First-principles data

Within HSE06, Co<sub>2</sub>Ta<sub>2</sub>O<sub>7</sub> (space group C2/m) is found to have an electronic permittivity of 3.79, a refractive index of 1.95, a birefringence of 0.058, a reflectance below the gap of 0.103 and an electronic polarisability of 17.0 Å³ per formula unit.
Within HSE06, AIS (AgInS<sub>2</sub>) (space group R-3m) is found to have an electronic permittivity of 8.21, a refractive index of 2.87, a birefringence of 0.045, a reflectance below the gap of 0.233 and an electronic polarisability of 13.4 Å³ per formula unit. When AgInS2 (chalcopyrite, I-42d) is measured, the refractive index is 2.5.
SrCrIrO6 (space group P312) was studied in HSE06, where its electronic permittivity equals 6.40, its refractive index equals 2.53, its birefringence equals 0.906, its reflectance below the gap equals 0.188 and its electronic polarisability equals 18.5 Å³ per formula unit.
Sr<sub>2</sub>PtHfO<sub>6</sub> (space group C2/m) was studied in HSE06, where its electronic permittivity equals 4.70, its refractive index equals 2.17, its birefringence equals 0.016, its reflectance below the gap equals 0.136 and its electronic polarisability equals 17.1 Å³ per formula unit.
Sm<sub>2</sub>Ti<sub>2</sub>O<sub>5</sub>S<sub>2</sub> (space group I4/mmm) was studied in HSE06, where its electronic permittivity equals 5.64, its refractive index equals 2.37, its birefringence equals 0.011, its reflectance below the gap equals 0.166 and its electronic polarisability equals 24.4 Å³ per formula unit.
LaInO3 (space group P63cm) was studied in r2SCAN, where its electronic permittivity equals 4.18, its ionic permittivity equals 10.1, its refractive index equals 2.05, its birefringence equals 0.003, its reflectance below the gap equals 0.118 and its electronic polarisability equals 9.64 Å³ per formula unit.
Gd2Te4O11 (space group C2/c) was studied in HSE06, where its electronic permittivity equals 4.19, its refractive index equals 2.05, its birefringence equals 0.266, its reflectance below the gap equals 0.118 and its electronic polarisability equals 31.1 Å³ per formula unit.
zinc orthoarsenate (Zn<sub>3</sub>(AsO<sub>4</sub>)<sub>2</sub>) (space group P2<sub>1</sub>/c) was studied in r2SCAN, where its electronic permittivity equals 3.17, its ionic permittivity equals 6.88, its refractive index equals 1.78, its birefringence equals 0.061, its reflectance below the gap equals 0.079 and its electronic polarisability equals 17.2 Å³ per formula unit.
Within r2SCAN+U and HSE06, LaMnTeO<sub>6</sub> (space group C2/c) is found to have an electronic permittivity of 3.83, an ionic permittivity of 11.9, a refractive index of 1.96, a birefringence of 0.181, a reflectance below the gap of 0.105 and an electronic polarisability of 14.2 Å³ per formula unit.
Within r2SCAN and HSE06, Ba<sub>2</sub>MnSe<sub>2</sub>F<sub>2</sub> (space group P-4m2) is found to have an electronic permittivity of 4.24, an ionic permittivity of 6.25, a refractive index of 2.06, a birefringence of 0.184, a reflectance below the gap of 0.120 and an electronic polarisability of 20.9 Å³ per formula unit.
CaNb<sub>2</sub>O<sub>3</sub>(PO<sub>4</sub>)<sub>2</sub> (space group C2/c) was studied in HSE06, where its electronic permittivity equals 3.61, its refractive index equals 1.90, its birefringence equals 0.074, its reflectance below the gap equals 0.096 and its electronic polarisability equals 23.4 Å³ per formula unit.
Within r2SCAN and HSE06, gadolinium(III) oxide (Gd<sub>2</sub>O<sub>3</sub>) (space group R-3c) is found to have an electronic permittivity of 3.88, an ionic permittivity of 12.9, a refractive index of 1.97, a birefringence of 0.053, a reflectance below the gap of 0.107 and an electronic polarisability of 8.94 Å³ per formula unit. Measurements on Gd2O3 (Ia-3) find an electronic permittivity of 4.41 (square of refractive index). Measurements on Gd2O3 (cubic, Ia-3) find a refractive index of 1.96 (single crystal, at 589 nm, 298 K).
Within PBEsol+U, AmOCl (space group P4/nmm) is found to have an electronic permittivity of 5.00, an ionic permittivity of 11.9, a refractive index of 2.24, a birefringence of 0.094, a reflectance below the gap of 0.146 and an electronic polarisability of 7.28 Å³ per formula unit.
AgIn<sub>2</sub>F<sub>7</sub> (space group R-3m) was studied in HSE06, where its electronic permittivity equals 2.50, its refractive index equals 1.58, its birefringence equals 0.003, its reflectance below the gap equals 0.051 and its electronic polarisability equals 10.6 Å³ per formula unit.
Within HSE06, rubidium tetraperoxoniobate (Rb<sub>3</sub>Nb(O<sub>2</sub>)<sub>4</sub>) (space group I-42m) is found to have an electronic permittivity of 2.59, a refractive index of 1.61, a birefringence of 0.006, a reflectance below the gap of 0.054 and an electronic polarisability of 16.6 Å³ per formula unit.
NiAs-type manganese(II) selenide (space group P6<sub>3</sub>/mmc) was studied in HSE06, where its electronic permittivity equals 8.47, its refractive index equals 2.91, its birefringence equals 0.028, its reflectance below the gap equals 0.239 and its electronic polarisability equals 6.72 Å³ per formula unit. Measurements on MnSe (Fm-3m) find a refractive index of 2.83 (long-wavelength limit, n infinity). Measurements on MnSe (α, Fm-3m) find an electronic permittivity of 8 (between 0.1 and 1.0 eV, infrared reflectivity dispersion analysis).